DFT results

LAK on r2SCAN geometries run on amorphous InGaZnO_x (In/Ga/Zn molar ratio 1/3/6), Zn atom (bonded to 4 O; 3.62 Å from the defect) at an O vacancy (charge 0; the missing O was bonded to 1 In and 2 Zn; nearest metals Zn at 1.6 Å, Zn at 1.7 Å, In at 1.9 Å, Zn at 3.0 Å and Zn at 3.0 Å) (remark: such values missed their lab check; a learned potential made the glass) finished: ⁶⁷Zn quadrupole coupling C_Q (eQV_zz/h) = 25.1 MHz
r2SCAN-D4/SMD//B3LYP-D4 with 12 explicit outer waters run on the aqueous equilibrium [Cu(H2O)4]⁺ + C2H3N3 ⇌ [Cu(C2H3N3)(H2O)2]⁺ + 2 H2O, ligand, in any protonation state: 1,2,3-triazole (remark: the same calculation in ωB97M-V/SMD missed its lab check; the method's mean absolute error on like measurements is 1.9 log units) finished: binding constant expressed as log10 K at 25 °C = 5.9
PBEsol run on magnesium cluster (n = 2) on a bare TiN(111) substrate with an titanium-terminated surface, most stable flat-lying geometry (remark: the slab's magnetism may be an artefact) finished: r_min(Mg-Mg) within the cluster = 3.29 angstrom, minimum distance to surface Ti atoms = 2.82 angstrom, net Hirshfeld spin moment of the cluster = 0.0 μ_B, cluster adhesion energy referenced to the unrelaxed gas-phase cluster in its supported shape (positive means bound) = 4.10 eV
r2SCAN on r2SCAN+rVV10 geometries run on gaseous methanol (MeOH), O atom (bonded to H and C), isolated molecule finished: initial-state Bader charge of O (no core hole) = -1.15 e, O Bader charge (core-hole state, incl. hole charge) = -0.68 e
DD-RSH-CAM run on rhombohedral Sb2Te3 (R-3m), Cu on Sb's site finished: nearest-neighbour Cu–Te distance, charge state -2 = 2.59 angstrom, copper displacement from the lattice site in the -2 charge state = 1.08 angstrom
rev-vdW-DF2 run on C2H4* → 2 CH2* on the Ru/Si-terminated (110) surface of CsCl-type RuSi finished: C–C distance at the transition state (breaking bond) = 2.13 angstrom, magnitude of the imaginary frequency at the transition state in the rigid-slab approximation = 515 cm⁻¹, q_ads(TS), net Bader charge = -0.95 e, ZPE correction to the forward barrier = -0.11 eV
PBEsol ΔSCF on HSE06 geometries run on HfO2/SiO2 on Si(110), O atom (bonded to 2 Si at 1.64 Å with an angle of 129°; 3.0 Å from the defect's centre; 1.5 Å into the amorphous SiO2 from the Si/SiO2 interface at the channel's upper face) at a Si dangling bond (backed by three Si, a centre of the Pb family) (charge 0; spin moment 1 μB; 0.9 Å into the Si from the Si/SiO2 interface at the channel's upper face) in a stack (remark: atoms' shifts narrowly missed their lab check; one small model of the interface) finished: initial-state component of the O 1s CLS vs. the same atom in the defect-free cell = 0.22 eV, final-state (screening) contribution to the O 1s binding energy shift relative to the same atom in the defect-free structure = -0.17 eV
r2SCAN+rVV10//rev-vdW-DF2 run on the reaction Al(CH3)F2* → AlF2* + CH3* on Al/Ni-terminated NiAl(110) (remark: the same calculation in rev-vdW-DF2 missed its lab check) finished: transition-state energy relative to the adsorbed reactant = 0.93 eV, energy of the activated complex relative to the reactant in the gas phase = -1.12 eV